| compound | symmetry | case | theory | density of states within about 0.4 eV of the Fermi level [states/eV per atom] |
|---|---|---|---|---|
| RhCr2N | No. 187 | neutral nitrogen vacancy defect (Vac_N), cell size N_atoms = 36 | DFT-PBEsol | 0.944 |